Simulation summary

1. La2Ru2B2C [C2/m]: r²SCAN Re ε_r at 633 nm wavelength 4.8, imaginary relative permittivity (2nk) at 633 nm 14
2. La4YBi5 [I4/m]: r²SCAN+rVV10 (remark: metallic, and in good metals electrons carry most of the heat) B/G ratio 1.74, longitudinal elastic wave velocity (v_l) 3.48 km/s, transverse elastic wave velocity v_t 1.98 km/s, Debye sound velocity v_D 2.20 km/s, Debye characteristic temperature 200 K, glass limit of κ_lat 0.38 W/m·K